Computed values

Hf3TiN4 (Pm-3m), neutral Ti vacancy, 32-atom cell
functional: SCAN
D(E) averaged from about 0.4 eV below to about 0.4 eV above E$_F$: 0.336 states/eV per atom

PtPd2NiSi4 (Pm)
functional: PBE
D(E) averaged from about 0.4 eV below to about 0.4 eV above E$_F$: 0.267 states/eV per atom

Ta-Mn-Al compound TaMnAl$_{10}$ (No. 149), neutral vacant aluminum site (Va$_\text{Al}$) (site 2 of 5), 36-atom cell
functional: PBEsol
D(E) averaged from about 0.4 eV below to about 0.4 eV above E$_F$: 0.406 states/eV per atom
total spin magnetic moment of the cell: 0.001 Bohr magnetons
largest atomic spin magnetic moment: 0.000 Bohr magnetons

titanium vanadium tantalum carbide Ti$_2$VTa$_2$C$_5$ (No. 166), lead replacing tantalum (Pb$_\text{Ta}$), 16.7% Pb
functional: PBEsol
D(E) averaged from about 0.4 eV below to about 0.4 eV above E$_F$: 0.341 states/eV per atom

titanium vanadium tungsten silicide Ti$_3$VWSi$_3$ (No. 182)
functional: PBE
remark: doubtful: the average over energy may be far from the value at the Fermi level itself, and can even change the other way
D(E) averaged from about 0.4 eV below to about 0.4 eV above E$_F$: 0.710 states/eV per atom

MnAg$_2$SiO$_4$ (No. 164), under +3% of biaxial strain in the (0001) plane (on the ordered crystal's own axes)
functional: PBE+U
D(E) averaged from about 0.4 eV below to about 0.4 eV above E$_F$: 0.185 states/eV per atom
spin polarization near the Fermi level: 59.03 %
largest atomic spin magnetic moment: 3.381 Bohr magnetons

NbTa$_2$PC$_2$ (No. 6)
functional: LAK
D(E) averaged from about 0.4 eV below to about 0.4 eV above E$_F$: 0.488 states/eV per atom

Ti$_3$CN$_2$ (No. 11)
functional: PBE
D(E) averaged from about 0.4 eV below to about 0.4 eV above E$_F$: 0.366 states/eV per atom

ordered Sn$_{0.25}$Si$_{0.25}$Ge$_{0.5}$ (No. 156), arsenic replacing germanium (As$_\text{Ge}$) (next to 1 Ge and 3 Sn), under +2% of biaxial strain in the (0001) plane, 25% As
functional: r2SCAN
D(E) averaged from about 0.4 eV below to about 0.4 eV above E$_F$: 0.349 states/eV per atom

Zr-Cu-Zn compound Zr$_3$Cu$_2$Zn (No. 227)
functional: revTPSS
D(E) averaged from about 0.4 eV below to about 0.4 eV above E$_F$: 1.000 states/eV per atom

TiHf$_2$CN$_2$ (No. 164), neutral vacant hafnium site (Va$_\text{Hf}$), 24-atom cell
functional: TPSS
D(E) averaged from about 0.4 eV below to about 0.4 eV above E$_F$: 0.277 states/eV per atom

ordered FeTe$_{1.5}$S$_{0.5}$ (No. 6)
functional: PBE
D(E) averaged from about 0.4 eV below to about 0.4 eV above E$_F$: 0.323 states/eV per atom